DFT results

With r²SCAN+rVV10, we obtain for orthorhombic CdBiCsTe₃ (Cmcm, orthorhombic) an average electron effective mass of 0.16 mₑ. With r²SCAN shifted to the HSE06 gap, we obtain for cubic Ga₃In₂La₃O₁₂ (Ia-3d, cubic) an E_onset (direct absorption, α = 10/μm) of 6.03 eV, an α_direct at λ = 589 nm of 0.00 per μm and a theoretical maximum power conversion efficiency of a 0.5 μm thick solar cell from direct absorption of 0.0 %.